DFT results

[DFT-r2SCAN] cobalt palladium phosphide CoPdP [P4/nmm, no. 129]: density of states within about 0.2 eV of the Fermi level = 0.251 states/eV per atom, Drude plasma energy (mean over directions) = 2.527 eV, Drude plasma energy (in the basal plane) = 2.504 eV, Drude plasma energy (along c) = 2.571 eV, resistivity times mean free path, ρλ (mean over directions) = 33.00 10⁻¹⁶ Ω m², resistivity times mean free path, ρλ (in the basal plane) = 32.71 10⁻¹⁶ Ω m²
[HISS] strontium titanium zirconium oxide Sr3Ti2ZrO9 [P-3m1, no. 164]: computed smallest direct gap = 4.765 eV
[DFT-PBEsol] MgZrO3 [R3c] (remark: without LO-TO splitting): top optical phonon = 730 cm-1
[DFT-r2SCAN] AcAg2BSe3S [P1]: computed band gap = 0.61 eV
[DFT-HSE06] intermetallic Hf2Cr3Mn [R-3m, no. 166]: lowest optical phonon at the zone centre (negative if imaginary) = 162.1 cm⁻¹
[DFT-r2SCAN] SrAg4 [I4/mmm]: density = 7.730 g/cm³, mean distance to the nearest neighbour = 2.766 Å, lattice constant a = 6.652 Å, lattice constant c = 5.040 Å, mean distance from the Ag site to its 10 nearest neighbours = 3.089 Å
[DFT-r2SCAN] ordered Ge0.5Si0.5O2 [Cmmm, no. 65]: lowest optical phonon at the zone centre (negative if imaginary) = 195.7 cm⁻¹, mean lattice thermal conductivity at 300 K = 52.49 W/(m K), mean lattice thermal conductivity at 300 K with a single isotope of each element = 54.91 W/(m K)
[HLE17] barium zirconium palladium oxide Ba2ZrPdO6 [Fm-3m, no. 225]: computed band gap = 1.18 eV
[DFT-HSE06] Ge2 Si2 Ti1 V1 [C2, no. 5]: density of states within about 0.2 eV of the Fermi level = 0.254 states/eV per atom
[DFT-HSE06] scandium indium aluminum nitride Sc2InAlN4 [Pm, no. 6], uniaxial [010] strain of +2%: computed smallest direct gap = 3.223 eV
[DFT-PBEsol] intermetallic Ta3Ti5 [P4/mmm, no. 123] (remark: doubtful: it relaxed to a cell whose proportions differ from the given one's by over 8%): volume = 16.9 Å³/atom
[DFT-PBEsol] Ba4N2HBr [R-3m]: energy of formation = -0.96 eV/atom